When a neutral Br vacancy (V_Br) in beryllium bromide (#152) (27-site supercell) is calculated with DFT-PBE, the cell spin magnetic moment is 1 Bohr magnetons and the largest local magnetic moment (spin contribution) is 0.269 Bohr magnetons.
When a Sc atom occupying a Zr lattice site (Sc_Zr) in ZrSiC₂ (#186) (+1% biaxial strain in the (0001) plane (indexed on the ordered cell), 12.5% Sc doping) is calculated with DFT-PBE (remark: doubtful), the cell spin magnetic moment is 0.010 Bohr magnetons and the largest local magnetic moment (spin contribution) is 0.001 Bohr magnetons.
When a CoNbO₄(100) slab (#12) (5.8 Å thick film) is calculated with DFT-PBEsol (remark: doubtful), the computed energy gap is 0.29 eV.
We ran DFT-PBE on MgEu (#221) and found that its mean atomic volume is 32.0 Å³ per atom.